Calculated properties

## O vacancy with added F near the amorphous Al2O3/amorphous InGaZn4O7 interface, z = 0.4 Å into amorphous Al2O3, with z = 0 at interface 2
r2SCAN meta-GGA results
remark: one site in one model; a nearby site is lower; a lower state of another sort isn't counted; includes a wider rearrangement of the stack; an unsure charge correction; a lower structure may be missing; not checked against measurements
fluorine binding energy (positive when bound, relative to the free atom) for EF at the top of the valence band of amorphous InGaZn4O7: 4.12 eV
energy required to remove the F atom to a free atom, with the Fermi level at midgap of amorphous InGaZn4O7: 4.78 eV
binding energy Eb referenced to an isolated F atom, positive for a bound state, for the Fermi level at the conduction band minimum of amorphous InGaZn4O7: 5.44 eV

## O vacancy with added F near the amorphous SiO2/amorphous InGaZnO4 interface, z = 2.2 Å into amorphous InGaZnO4, with z = 0 at interface 2
HSE06 hybrid DFT results
remark: one site in one model; not checked against measurements
energy required to remove the F atom to a free neutral atom at fixed defect charge +1: 5.50 eV

## O vacancy with added F near the amorphous Al2O3/amorphous InGaZnO4 interface, z = 6.6 Å into amorphous InGaZnO4, with z = 0 at interface 2
HISS results
remark: one site in one model; a lower structure may be missing; not checked against measurements
fluorine binding energy (positive when bound, relative to the free atom) for EF at the top of the valence band of amorphous InGaZnO4: 1.98 eV
energy required to remove the F atom to a free atom, with the Fermi level at midgap of amorphous InGaZnO4: 3.76 eV

## regular C-C bond with added F near the interface of SiO2 on the polar faces of 4H-SiC (model 4), depth 1.1 Å in the 4H-SiC, SiO2 on Si-face (0001), interface 1
r2SCAN meta-GGA results
remark: one site in one model; the defect moves or rebonds away from this site; the passivant doesn't stay bonded at the defect; not checked against measurements
energy required to remove the F atom to a free neutral atom at fixed defect charge +1: 4.55 eV

## an O vacancy with added F near the interface of amorphous Al2O3 on amorphous In3GaZn2O8, 0.4 Å into the amorphous In3GaZn2O8 from interface 1
HSE06 hybrid DFT results
remark: one site in one model; a lower structure may be missing; not checked against measurements
fluorine binding energy (positive when bound, relative to the free atom) for EF at the top of the valence band of amorphous In3GaZn2O8: 2.21 eV
energy required to remove the F atom to a free atom, with the Fermi level at midgap of amorphous In3GaZn2O8: 3.34 eV
binding energy Eb referenced to an isolated F atom, positive for a bound state, for the Fermi level at the conduction band minimum of amorphous In3GaZn2O8: 4.47 eV

## Ga dangling bond (backed by two As and one O) with added F near the interface of Al2O3 on cation-terminated In0.5Ga0.5As(001), 0.4 Å below interface 1 on the In0.5Ga0.5As side, top Al2O3/cation-terminated In0.5Ga0.5As(001) interface
HISS results
remark: one site in one model; the site was built around H, so may be tight; a lower structure may be missing; not checked against measurements
energy required to remove the F atom to a free neutral atom at fixed defect charge 0: 5.37 eV
binding energy (BE) relative to gas-phase atomic F (EF − E_VBM = 0 in In0.5Ga0.5As, positive means bound): 4.37 eV
energy released on binding a free F atom with the Fermi level in the middle of the In0.5Ga0.5As band gap: 4.79 eV
F binding energy Eb (free-atom reference, positive if bound, EF at the In0.5Ga0.5As CBM): 5.20 eV

## Si dangling bond (backed by three O) with added F near the interface of nitrided SiO2 on Si(001), z = 5.9 Å into amorphous SiO2, with z = 0 at interface 1
HSE06 hybrid DFT results
remark: one site in one model; the site was built around H, so may be tight; a lower structure may be missing; not checked against measurements
energy required to remove the F atom to a free neutral atom at fixed defect charge 0: 6.66 eV
fluorine binding energy referenced to the free atom for a Fermi level at the silicon valence band edge (positive when bound): 6.48 eV
dissociation energy to release a free F atom with the Fermi level at midgap of Si (positive if bound): 6.66 eV
BE relative to gas-phase atomic F (EC − EF = 0 in Si, positive = favorable binding): 6.66 eV

## an O vacancy with added F near the interface of amorphous HfO2 on amorphous In2O3, 1.0 Å into the amorphous HfO2 from interface 1
HISS results
remark: one site in one model; a lower structure may be missing; not checked against measurements
fluorine binding energy (positive when bound, relative to the free atom) for EF at the top of the valence band of amorphous In2O3: 2.67 eV
energy required to remove the F atom to a free atom, with the Fermi level at midgap of amorphous In2O3: 4.15 eV
binding energy Eb referenced to an isolated F atom, positive for a bound state, for the Fermi level at the conduction band minimum of amorphous In2O3: 5.63 eV